compound & system & functional & mean Cu–N bond distance [Å] & closest approach of carbon and hydrogen atoms in different molecules [Å] & shortest nonbonded H...H distance between molecules [Å] & shortest nonbonded C...C distance between molecules [Å] \\
\hline
solid Cu(C10H19N2)2 (C10H19N2 has SMILES C[N-]C(C)=CC(C)=NCC(C)C) & molecular crystal, space group C2/c, 2 formula units per primitive cell & rev-vdW-DF2 & 1.966 & 2.70 & 2.18 & 3.52 \\